DFT results

AsBrZn2 (space group I-42d, no. 122) by r²SCAN+rVV10 => average Bader volume per Zn atom 16.8 Å³, average Bader volume per As atom 30.4 Å³, average Bader volume per Br atom 33.8 Å³
GeNi6Sb (space group Pmm2, no. 25) by r2SCAN => average Bader volume per Ni atom 10.9 Å³, average Bader volume per Ge atom 13.1 Å³, average Bader volume per Sb atom 15.8 Å³
AsBr4Ca8P3 (space group R-3m, no. 166) by r²SCAN+rVV10 => average Bader volume per Ca atom 14.5 Å³, average Bader volume per As atom 40.8 Å³, average Bader volume per P atom 39.0 Å³, average Bader volume per Br atom 39.3 Å³
V12CrGe3 (space group Pmmm) by r2SCAN => average Bader volume per V atom 11.8 Å³, average Bader volume per Cr atom 15.0 Å³, average Bader volume per Ge atom 18.2 Å³
CaCdF6Mn (space group P42nm, no. 102) by r²SCAN+U => average Bader volume per Ca atom 11.8 Å³, average Bader volume per Cd atom 14.6 Å³, average Bader volume per Mn atom 10.3 Å³, average Bader volume per F atom 16.0 Å³
MgSnTb (space group I4/mmm, no. 139) by r2SCAN => average Bader volume per Tb atom 20.6 Å³, average Bader volume per Mg atom 11.0 Å³, average Bader volume per Sn atom 45.3 Å³
MgPd6Pt (space group P4/mmm, no. 123) by r2SCAN => average Bader volume per Mg atom 5.3 Å³, average Bader volume per Pd atom 16.4 Å³, average Bader volume per Pt atom 17.0 Å³
Cu3O4Si (space group I-42m, no. 121) by r2SCAN => average Bader volume per Cu atom 11.8 Å³, average Bader volume per Si atom 2.8 Å³, average Bader volume per O atom 12.4 Å³
GaPt3Sr4 (space group Pmm2, no. 25) by r2SCAN => average Bader volume per Sr atom 20.8 Å³, average Bader volume per Pt atom 36.1 Å³, average Bader volume per Ga atom 30.5 Å³
stephanite (Ag5S4Sb) by r2SCAN => average Bader volume per Ag atom 19.5 Å³, average Bader volume per Sb atom 24.4 Å³, average Bader volume per S atom 22.6 Å³
C28H22N8O6 (space group P-1, no. 2) by r²SCAN+rVV10 => average Bader volume per C atom 9.0 Å³, average Bader volume per H atom 5.6 Å³, average Bader volume per O atom 15.7 Å³, average Bader volume per N atom 15.3 Å³
BaRhSb (space group P21/c, no. 14) by r²SCAN+rVV10 => average Bader volume per Ba atom 27.8 Å³, average Bader volume per Rh atom 24.9 Å³, average Bader volume per Sb atom 31.3 Å³